CaTi2O4 (Cmcm), Sb substituting for Ti, 1 in 12 by DFT-HSE06 (remark: doubtful: the cell isn't fully relaxed) => DOS within ~0.4 eV of E_F 0.110 states/eV per atom
Fr4HfTe4 (I-42m), (110)-oriented surface, 21.9 Å thin film by DFT-r2SCAN => ionization energy 4.04 eV
Zr3Sb4 (I4/mmm) by DFT-r2SCAN => DOS within ~0.4 eV of E_F 0.471 states/eV per atom
NiPt, slab cut parallel to the (001) plane, thickness ≈ 8 Å, Ru substituted for the outermost Ni by DFT (LDA) (remark: doubtful) => workfunction 5.77 eV